Simulation summary

According to HSE06+D3, BiSnO2Cl in I4mm has a net spin moment of 0.00 μB per atom.
At the r2SCAN meta-GGA level, antiperovskite La3PbC shows a fraction of the positive contribution to thermal expansion canceled by modes with negative Grüneisen parameters at 300 K (r2SCAN) of 1 % and a mean linear thermal expansion coefficient at 300 K within the full quasi-harmonic approximation (r2SCAN) of 7.6 ppm/°C.
At the r2SCAN+U level, Fe7O4(PO4)4 in P-1 shows a V/N of 11.4 Å^3/atom.
At the r2SCAN+rVV10 level, NdMg3 in Fm-3m shows a crystallographic density D_x of 3.59 g/cm³, an energy relative to the most stable decomposition products of -37 meV atom⁻¹ and a Fermi-level density of states of 0.44 per eV per atom.
According to r2SCAN+rVV10, ordered Hg0.5Cd0.5Te in R3m has a κ_L along a at 300 K (BTE, r2SCAN) of 1.18 W/mK, a b-axis lattice thermal conductivity at 300 K from the Boltzmann transport equation with r2SCAN of 1.18 W/mK, a phonon thermal conductivity along the c axis at 300 K from r2SCAN Boltzmann transport calculations of 0.91 W/mK, a cutoff MFP giving half of the total lattice thermal conductivity at 300 K by the BTE with the r2SCAN meta-GGA of 14.4 nm, an isotope-pure κ_ph at T = 300 K, averaged over directions (BTE, r2SCAN) of 1.09 W/mK and a Γ_4ph/Γ_total of heat-carrying phonons at 300 K (r2SCAN, BTE) of 44.1 %.
According to r2SCAN+U, Ga2Al2Sb2O9 in Pbam has a formation energy from the elements of -2.37 eV/atom.
At the r2SCAN+rVV10 level, the (110) surface of InTeS in P21/c shows a surface energy σ of 0.32 J/m^2.
According to r2SCAN meta-GGA, Mg2Pd5Sn in Pbam has a V/N of 15.8 Å^3/atom.
According to HSEsol, Cs5Te3 in I4/m has a calculated smallest direct gap of 1.23 eV, a bandgap calculated with spin–orbit coupling (SOC) of 1.06 eV, a crystallographic density D_x of 4.63 g/cm³ and an energy relative to the most stable decomposition products of 0 meV atom⁻¹.
At the r2SCAN+rVV10 level, CaSn2Sb2 in Cmcm shows a formation energy from the elements of -0.39 eV/atom.
At the r2SCAN meta-GGA level, Pb3GeO5 in P21 shows a crystallographic density D_x of 8.28 g/cm³, an energy relative to the most stable decomposition products of -3 meV atom⁻¹ and a cohesive energy E_c of 4.42 eV/atom.
According to r2SCANh, Li3Ba2NbN4 in C2/c has a V/N of 15.3 Å^3/atom.
At the r2SCAN meta-GGA level, the ZnBeO2 (100) surface in Pna21 shows an E_vac − E_VBM of 6.43 eV.
According to r2SCAN, for the best-conducting or the mean polarisation, Co3AlSi5 in C2/c (remark: above a zero of ε1 at 2.12 eV that is too damped to count) has an E_pl of the lowest plasmon mode (best-conducting or average polarization) of 21.30 eV.
According to r2SCAN+rVV10, Ta4SeS in P4mm has a V/N of 17.9 Å^3/atom.
At the r2SCAN meta-GGA level, Fe7InN2 in Fm-3m shows a net spin moment of 1.76 μB per atom.